Calculated properties

[HSE06 with spin-orbit coupling where it matters, at 300 K] CaCdAsF in P4/nmm: density-of-states mass of the holes in HSE06 = 1.48 mₑ
[HSE06 with spin-orbit coupling where it matters, at 300 K] Cd3TeS2 in Fdd2: density-of-states mass of the holes in HSE06 = 0.77 mₑ